Computed values

Within HSEsol, InSbSSe2 [P3m1] is found to have a theoretical bandgap of 0.78 eV.
A neutral vacant fluorine site (Va_F) in BaSrCu2S2F2 [P4mm] (32 atoms per supercell) was studied in OFR2 (remark: doubtful), where its total spin moment ms of the cell equals 0.998 μ_B.
The (100) facet of TiNbMo4 intermetallic [Cmmm] (8.9 Å thick layer) was studied in HSE06 (remark: doubtful: it includes the strain energy of another functional's geometry), where its E_surf equals 2.90 J m⁻².
NbCo5PtAl intermetallic [Amm2] was studied in r²SCAN, where its a-axis length equals 4.163 angstrom, its lattice constant b equals 5.514 angstrom, its lattice parameter c equals 8.706 angstrom, its crystal density equals 10.13 g/cm^3, its mean NN distance equals 2.465 angstrom and its average distance from Nb to its 12 nearest neighbors equals 2.636 angstrom.
Within GGA-PBEsol, copper-site zinc (Zn_Cu) in NbIrCu4 intermetallic [F-43m] (substitution level 1/16) is found to have a substitution energy of -0.21 eV.
The (11-20) facet of indium aluminum arsenide (InAl3As4) [P3m1] (6.1 Å thick layer) was studied in HSE06, where its mean NN distance equals 2.455 angstrom, its film thickness (nucleus to nucleus) equals 4.798 angstrom and its minimum nearest-neighbour distance equals 2.403 angstrom.
Within r2SCAN+D3(BJ), Bi substituting for S (site 2 of 2) in In2Ga2SSe3 [P1] (1 in 4) is found to have an a-axis length of 3.875 angstrom, a lattice constant b of 6.661 angstrom, a lattice parameter c of 17.09 angstrom, an average distance from the dopant site to its 3 nearest neighbors of 2.786 angstrom and a volumetric strain based on volume per atom of 2.259 %.
Within HSE06, neutral antisite calcium on the platinum sublattice (Ca_Pt) (5-fold site) in Ca2Pt3CuAl4 intermetallic [P-4m2] (30-atom supercell, elemental reference states) (remark: doubtful: it includes the strain energy of another functional's geometry) is found to have an E_f of 4.54 eV.
Within TASK, a slab cut parallel to the (001) plane of CoNi2 intermetallic (around 12 Å thick, {111} surface in the parent cubic setting, substitutional Pt on the outermost Ni sites) is found to have an E_vac − EF of 5.09 eV.
Within PBEsol+DMFT, manganese palladium oxide (MnPdO4) [P21/c] is found to have a max. long-lived d moment (PM state) of 2.904 μ_B and a maximum equal-time d-shell moment of 3.110 μ_B.
Within HSE06, zinc-site cobalt (Co_Zn) in AgZn2Ga intermetallic [P4/mmm] (substitution level 1/16) is found to have a substitution energy of 0.69 eV.
Cu2Al intermetallic [Cmcm] was studied in r²SCAN, where its formation energy from the elements equals -0.23 eV per atom. Experimentally, Cu2Al (phase not stated) has a formation enthalpy of -16.5 kcal/mol (298 K).
Within rev-vdW-DF2, neutral antisite tantalum on the titanium sublattice (Ta_Ti) in titanium tantalum molybdenum sulfide (Ti2TaMoS8) [Imm2] (24 atoms per supercell) is found to have a DOS within ~0.4 eV of EF of 0.521 states/eV per atom.
La2Co5IrRh4 [C2/m] was studied in GGA-PBEsol, where its net magnetic moment μ equals 0.66 μ_B/atom.
Within r2SCAN+D3(BJ)-ATM, the (100) facet of TiV5 intermetallic [Cmmm] (8.6 Å thick layer) is found to have an E_vac − EF of 4.85 eV.
cadmium mercury zinc telluride (CdHg2Zn2Te5) [R3m] was studied in GGA-PBEsol (remark: without LO-TO splitting), where its maximum zone-center phonon frequency (no LO-TO splitting) equals 185 cm-1.
The (11-20) facet of Pt3NiAl5 intermetallic [P3m1] (8.3 Å thick layer) was studied in MS-B86bl (remark: doubtful: it includes the strain energy of another functional's geometry), where its E_surf equals 1.45 J m⁻².
Within r2SCAN+rVV10, the (10-10) facet of La3RuIn intermetallic [P63/mmc] (6.5 Å thick layer) is found to have a DOS within ~0.2 eV of EF of 1.016 states/eV per atom.
Within HSE06, lanthanum iridium oxide (LaIrO5) [C2/c] is found to have a formation energy from the elements of -1.42 eV per atom.
Selenium-site sulfur (S_Se) (next to 1 Pd and 3 Rh) in rhodium palladium selenide (Rh5PdSe8) [F222] (substitution level 1/16) was studied in GGA-PBEsol, where its a-axis length equals 10.11 angstrom, its lattice constant b equals 10.29 angstrom, its lattice parameter c equals 10.30 angstrom, its average distance from the dopant site to its 4 nearest neighbors equals 2.337 angstrom and its volumetric strain based on volume per atom equals -0.909 %.
A neutral Ba vacancy (14-fold site) in Ba2Ca2PBiO [I4mm] (35-atom cell) was studied in DD-r2SCANH, where its theoretical widest gap in the density of states around EF equals 0.903 eV and its highest spin moment of any atom equals 0.173 μ_B.
Within GGA-PBEsol, a neutral vacant arsenic site (Va_As) (site 1 of 5) in In4Ga3P2As5 [R3m] (42-atom supercell, elemental reference states) is found to have an E_f of 2.10 eV.
Within r2SCAN+rVV10, the (100) facet of calcium zinc germanide (CaZn3Ge2) [C2/m] (21.5 Å thick layer) is found to have an E_vac − EF of 4.25 eV.
Within r²SCAN, a (010)-oriented Ga3NAsSb surface [Imm2] (9.8 Å thick layer) is found to have a mean NN distance of 2.213 angstrom, a film thickness (nucleus to nucleus) of 8.752 angstrom and a minimum nearest-neighbour distance of 1.911 angstrom.